First-principles data

crystal & system & functional & remark & result \\
\hline
aqueous-phase H$_2$SO$_5$ oxidation of the SiHF$_2$-SiH$_3$ cluster model of Si at its Si-Si bond & 3 more explicit waters, c(etchant) = 1 mol/L, etchant preassembled, oxidation in multiple steps & LC-ωPBE-D3(BJ)/SMD//B3LYP-D4 & this method missed its lab check; the change with temperature is unreliable & log10 of the Eyring rate per bond in s⁻¹ (80 °C, 1 mol/L of preassociated etchant) -1.0; log10 of the Eyring rate per bond in s⁻¹ (130 °C, 1 mol/L of preassociated etchant) -0.5 \\
aqueous cleavage of the Si-C bond of SiF3-CH=CH2 (a cluster model of a low-k film, as made or after a plasma) by HF & associative pathway, 3 additional explicit waters, etchant concentration 1 mol/L & ωB97M-V/C-PCM//B3LYP-D4 & this method missed its lab check; the change with temperature is unreliable & log10 of the Eyring rate per bond in s⁻¹ (80 °C, 1 mol/L of etchant) -5.5 \\
the aqueous oxidation of the Si-Si bond of SiH2(SiH3)-SiH3 (a cluster model of silicon) by HO2⁻ & 2 further explicit waters, etchant at 1 mol/L, multistep oxidation & ωB97M-V/C-PCM//B3LYP-D4 & this method missed its lab check; the change with temperature is unreliable & log10 of the Eyring rate per bond in s⁻¹ (80 °C, 1 mol/L of etchant) 4.6 \\
aqueous HF + H$_3$O⁺ attack on the Si-H bond of the SiGe model cluster SiH$_2$(GeH$_3$)-H & 1 M pre-complexed etchant, +3 explicit H2O, direct reaction, no adduct formed & ωB97M-V/C-PCM//B3LYP-D4 & this method missed its lab check; the change with temperature is unreliable & log10 of the Eyring rate per bond in s⁻¹ (80 °C, 1 mol/L of preassociated etchant) -5.0 \\